Ir2SrBa3O9 in No. 164 by DFT-r2SCAN => plasma frequency 1.83 eV, RMS Fermi velocity 3.43 ×10⁵ m/s, product of electrical resistivity ρ and carrier mean free path λ 50.5 ×10⁻¹⁶ Ω m², ωp,min 0.82 eV, largest principal value of ωp 2.17 eV, ρ0λ along the best axis 36.2 ×10⁻¹⁶ Ω m²
BaZn3Ga4 in P4/mmm by DFT-r2SCAN => plasma frequency 5.59 eV, RMS Fermi velocity 8.14 ×10⁵ m/s, product of electrical resistivity ρ and carrier mean free path λ 14.2 ×10⁻¹⁶ Ω m², ωp,min 3.18 eV, largest principal value of ωp 6.46 eV, ρ0λ along the best axis 10.8 ×10⁻¹⁶ Ω m²